Simulation summary

[r2SCAN+rVV10] K₄MgS₃ in C2/m, #12: volume per atom = 31.9 Å^3/atom
[r2SCANh] Zn16TlGe8Si8As31 in P1: volume per atom = 22.1 Å^3/atom
[r²SCAN] Mg₃AgB₄ in P6̄m2, #187: volume per atom = 11.8 Å^3/atom
[PBEsol] Y₂NiGa in Amm2, #38: volume per atom = 21.2 Å^3/atom
[r2SCAN+rVV10] W₁₈ReS₃₅ in P3m1, #156: volume per atom = 17.9 Å^3/atom
[r²SCAN] Ba₃C₁₁O₂ in C2/m, #12: volume per atom = 15.7 Å^3/atom
[r2SCAN+rVV10] Li2Sr3GeTe2 in P-3m1: volume per atom = 29.4 Å^3/atom
[r²SCAN] Rb₃W₂O₈ in C2/c, #15: volume per atom = 20.0 Å^3/atom